Simulation summary

gas-phase dissociative electron attachment e⁻ + MoCpCl(CO) → MoCpCl⁻ + CO / ωB97M-V//ωB97X-D3(BJ) (remark: not checked against measurements) / minimum energy thermochemically required for the reaction at 0 K 0.34 eV
the aqueous conversion of [Y(OH)2(H2O)5]⁺ (capped octahedral, singlet) to [Y(OH)2(H2O)6]⁺ (dodecahedral, singlet), balanced by liquid water / r2SCAN-D4/SMD//B3LYP-D4 with no outer waters (remark: not checked against measurements) / standard Gibbs free energy change at 25 °C 1.8 kJ mol⁻¹
amorphous InGaZnO4 of low density (4.75 g/cm³), O atom (bonded to 1 In and 3 Zn at 1.98 to 2.12 Å), defect-free, quenched sample 5 / r2SCAN (remark: such values missed their lab check; a learned potential made the glass) / ¹⁷O quadrupole coupling constant (C_Q) -3.16 MHz / asymmetry parameter of the nuclear quadrupole interaction 0.68
Ga2O3 in the amorphous phase, Ga atom (bonded to 4 O at 1.81 to 1.86 Å), quenched structure 3, no defects / r2SCAN with semicore states (remark: such values missed their lab check; a learned potential made the glass; the sign means little, as η is near 1) / ⁷¹Ga quadrupole coupling constant (C_Q) 18.6 MHz